Simulation summary

zinc mercury oxide (Zn2HgO3) (C2/m) was studied in HSE06, where its length of lattice vector a equals 3.152 Å, its c lattice constant equals 25.41 Å, its ρ_calc equals 8.646 g/cc, its average nearest-neighbour interatomic distance equals 2.050 Å and its average distance from Zn to its 6 nearest neighbors equals 2.144 Å.

Ga2SiO5 (Cmcm) was studied in r2SCAN, where its theoretical Eg equals 4.0 eV.

Within vdW-DF, ScGa2N3 (Imm2) (remark: doubtful: it includes the strain energy of another functional's geometry) is found to have an E_form of -0.9 eV atom⁻¹.

strontium palladium copper nitride (Sr2PdCuN) (P4/mmm) was studied in HSE06, where its lowest optical-branch frequency at the BZ center (negative for an imaginary mode) equals 51.46 1/cm.